Calculated properties

crystal, symmetry, system, functional, remark, vacuum work function [eV]
cubic Rb₂NbCl₆ (111) surface, Fm-3m, 5.7 Å film, DFT (PBEsol), -, 3.9
tetragonal UMn₄P₂ (001) surface, P4₂/mnm, 8.9 Å film, PBEsol+SOC, doubtful, 4.0
La3Zn2Al, P4/mmm, "(110) surface, 5.2 Å film", BEEF-vdW, -, 3.0
orthorhombic NbIr (100) surface, Pmma, 13.7 Å film, rev-vdW-DF2, -, 4.6
Nb2CN, Imm2, "(100) surface, 6.0 Å film", r2SCAN meta-GGA, -, 4.0
Ba₂Au₅Ga, -, "slab model of the (100) surface, about 10 Å thick (on the ordered crystal's own axes), with Zn for the outermost Au", DFT (PBEsol), -, 3.6
Ta2WCu, P4/mmm, "(110) surface, 6.9 Å film", r2SCAN+SOC, -, 4.8
ThCd2, P6/mmm, "(11-20) surface, 7.5 Å film", HISS, -, 4.1
hexagonal Sr₆PtBi₂ (10-10) surface, P-62m, 7.6 Å film, optPBE-vdW, -, 2.8
tetragonal Nb₅Mo₃ (110) surface, P4/mmm, 4.5 Å film, r2SCAN+D3(BJ)-ATM, -, 4.5
Hf5PtZn4, P4/mmm, "(101) surface, 12.9 Å film", HSE06 hybrid DFT, -, 4.0
tetragonal V₅MoMn₄ (101) surface, P4/mmm, 5.6 Å film, HSE06 hybrid DFT, -, 4.0